At the r2SCAN+rVV10 level, a (001)-oriented surface of BaAs2 (space group Pc) (As termination above As and BaAs, from the bulk band edges) shows an electron affinity of 3.2 eV.
At the r2SCAN meta-GGA level, the (001) surface of Lu2WO6 (space group P2/c) (ending in half a plane of Lu over 2 O, from the bulk band edges) shows an electron affinity of 2.9 eV.